Computed values

Experimentally, bulk SnTe (NaCl type, Fm-3m) has a band gap of 0.3 eV. GGA-PBEsol gives the rock-salt SnTe (0 0 1) surface in Fm-3m, no. 225 (t<sub>film</sub> = 9.4 Å) a calculated energy band gap of 0.19 eV.
GGA-PBEsol gives the (001) surface of In in I4/mmm (13.5 Å film) a density of states within about 0.2 eV of the Fermi energy of 0.433 states/eV per atom.
GGA-PBEsol predicts that Al3Ga2AsSb4 in Cm has a hole effective mass (harmonic mean over directions) of 0.109 m0 and an E<sub>mix</sub> (ref. Ga<sub>5</sub>AsSb<sub>4</sub> and Al<sub>5</sub>AsSb<sub>4</sub>, both Cm) of 6.525 meV/atom.
GGA-PBEsol gives a free-standing 2D crystal of PtSTe (remark: doubtful) a conduction band minimum below the vacuum level of 5.38 eV.
GGA-PBEsol predicts that the Fe<sub>3</sub>CoPdNi (0 1 0) surface in Amm2, no. 38 (t<sub>film</sub> = 7.3 Å) has a mean nearest-neighbour (NN) spacing of 2.441 Å, a slab thickness between the outermost nuclei of 5.668 Å and a smallest interatomic separation of 2.382 Å.
MACE-MPA-0 (machine-learned potential) predicts that the ordered W<sub>0.5</sub>Mo<sub>0.5</sub> (0 1 0) surface in Cmmm, no. 65 (t<sub>film</sub> = 6.7 Å) has a specific surface energy of 3.04 J m⁻².
Experiment gives NiSi (Pnma) a formation enthalpy of -20.5 kcal/mol (298 K). GGA-PBE predicts that MnP-type NiSi has an E<sub>form</sub> of -0.47 eV per atom.
HSE06@PBE predicts that a free-standing 2D crystal of Ga<sub>4</sub>Te<sub>2</sub>SeS in Pm, no. 6 (2-layer) has a calculated energy band gap of 1.62 eV.